According to r²SCAN+D3(BJ), HfZrVSe6 in R3 has a reflectance R at λ = 589 nm of 36.10 %, a refractive index at a wavelength of 589 nm of 3.209, an extinction coefficient k at 589 nm of 1.540, a refractive index at a wavelength of 193 nm of 1.652 and an extinction coefficient k at 193 nm of 1.740.